DFT results

Crystal, System, Method, Remark, Result
fluorinated m-HfO₂(-111) with 18.3 F/nm², "ligand transfer F* + Al(CH3)3 → CH3* + AlF(CH3)2, which hands CH3 to a top Hf atom (originally bonded to 5 F and 3 O; already with 1 CH3 in place of as many F), 1.31 nm² surface cell", r2SCAN+rVV10, "the starting surface has a lower form; the surface is metastable, as it has a lower form", Bader charge on the reacting F atom in the transition state -0.83 e; Bader charge on the reacting Al atom in the transition state 2.40 e; Bader charge on the reacting C atom in the transition state -0.75 e
amorphous GaF₃, "ligand transfer F* + SiCl4 → Cl* + SiFCl3, which hands Cl to a top Ga atom (originally bonded to 5 F), 1.39 nm² surface cell", r2SCAN+rVV10, one site of one small amorphous model, Bader charge on the reacting F atom in the transition state -0.77 e; Bader charge on the reacting Ga atom in the transition state 2.15 e; Bader charge on the reacting Si atom in the transition state 3.02 e; Bader charge on the reacting Cl atom in the transition state -0.65 e
a-SiO₂ with an areal fluorine density of 4.1×10¹⁴ cm⁻², "ligand transfer F* + SiHCl(CH3)2 → H* + SiFCl(CH3)2, which hands H to a top Si atom (originally bonded to 3 O and 1 F), 1.45 nm² surface cell", r2SCAN+rVV10, "one patch of a glass that a learned potential made; the surface is metastable, as it has a lower form", Bader charge on the reacting F atom in the transition state -0.90 e; Bader charge on the reacting H atom in the transition state -0.74 e